HSE run on monoclinic HfO2 (P21/c, #14), nearest-neighbor H_i–Al_Hf pair, charge -1, spin 1/2, about C1 symmetry, nucleus: Hf with 7 O at 2.07 to 2.23 Å, 3.26 Å from the atom with the most spin (remark: hardly checked against measurements for such a metal; this charge is never the stable one; the orbital term is left out, and may be large; the isotropic part lacks core polarization) finished: isotropic ¹⁷⁷Hf hyperfine coupling a = -17.5 MHz, axial ¹⁷⁷Hf hyperfine coupling b (A∥ = a + 2b) = 5.05 MHz